{"formula": "hydroxylated α-cristobalite SiO2(101) (4.9 OH/nm², single silanols)", "case": "etch step (*O)2(*S)SiF + HCl(g) → (*O)2SiClF + *SH (HCl breaking the Si-S back bond; S in place of one of the site's O neighbours), in-plane cell area of 1.63 nm²", "xc": "r²SCAN+rVV10", "remark": "charges from the smooth valence density", "q_Bader(TS) summed over the atoms from the gas [e]": -0.54, "total Bader charge of the gas-derived atoms in the adsorbed product state [e]": -0.76}